Calculated properties

V_O defect in the interface region of a-HfO2 on a-In3GaZn2O8, 1.1 Å into the amorphous HfO2 from interface 1, at a site bonded to 2 Hf + 1 Zn / HISS (remark: one site in one model; shallow levels aren't counted; a lower structure may be missing) / stable charge q between the valence and conduction band edges of a-In3GaZn2O8: 2 e